{"compound": "LiCaSb", "space_group": "Pnma, no. 62", "system": "Cd substituting for Li, 1 out of 8", "method": "r²SCAN", "remark": "doubtful", "net μ_spin per cell [Bohr magnetons]": 0.469, "maximum spin magnetic moment on a single atom [Bohr magnetons]": 0.040}